[DFT-r2SCAN] amorphous InGaZnO4 (cooled at 3 K/ps), O atom (bonded to 1 Ga and 2 Zn at 1.80 to 1.95 Å), defect-free, quenched sample 1 (remark: such values missed their lab check; a learned potential made the glass): C_Q(¹⁷O) = 2.78 MHz, quadrupolar asymmetry = 0.08